DFT results

Q: What does r2SCAN+rVV10 give for the etch step CHF3(g) → CHF2 (on 1 P) + F (on 1 In) (CHF3 breaking its C-F bond) on bare InP(110) (1.47 nm² cell)?
A: The interatomic F-C distance in the activated complex (bond cleaved by the reaction) is 1.93 Å and the lower bound on the imaginary frequency of the transition state is 555 cm-1.